We ran HSE on a H–O defect pair (H_i–O_i) in β-Ga2O3 (ground-state configuration in each charge state) (remark: the pair may not be bound; not checked against measurements) and found that its defect relaxation volume in charge state +2 at E_F = E_VBM is 12.3 Å³ and its relaxation volume (charge state +2, electron reservoir at the CBM) is 27.1 Å³.
When a free-standing 0.42 nm diameter [111] nanowire of NiAl (Pm-3m) (6 atoms per repeat, as Al3Ni3) is calculated with PBEsol on rescaled r2SCAN geometries (remark: not checked against measurements), the per-atom excess energy E_exc vs. bulk (0 K) is 1.600 eV/atom and the effective surface energy γ_eff at 0 K (excess energy per nominal area) is 2.32 J/m^2.
When the wet-etch step in which aqueous HF2⁻ breaks the Si-O bond of the SiO2 cluster model Si(OSiH3)2(OH)-OSiH3 (1 M etchant, 3 more waters treated explicitly, associative channel) is calculated with ωB97M-V/SMD//B3LYP-D4 (remark: this method missed its lab check), the relative electronic energy of the pre-reactive complex (separated reactants set to zero) is -47.5 kJ mol⁻¹, the ΔE_elec of TS1 (Si–F formation, 2 H transfers) vs. separated reactants is -29.0 kJ mol⁻¹, the electronic energy of the first intermediate (adduct) relative to the separated reactants is -48.0 kJ mol⁻¹, the electronic energy of the second saddle point (H transfer) relative to the separated-reactant asymptote is -39.5 kJ mol⁻¹, the electronic energy of the adduct intermediate IM2 with respect to the separated reactants is -41.3 kJ mol⁻¹ and the ΔE_el of the Si–O bond-breaking transition state TS3 vs. separated reactants is -34.8 kJ mol⁻¹.
When vacant O site in amorphous In–Ga–Zn oxide (In:Ga:Zn = 2:1:3) (162-atom supercell, sample 5) is calculated with HISS + transition-state theory with r2SCAN prefactors (remark: a learned potential made the glass; not checked against measurements), the log10 of the defect diffusivity in cm²/s, charge +2, 100 °C is -21.7, the log10 of the defect diffusivity in cm²/s, charge +2, 200 °C is -17.5, the log10 of the defect diffusivity in cm²/s, charge +2, 300 °C is -14.9 and the log10 of the defect diffusivity in cm²/s, charge +2, 400 °C is -13.0.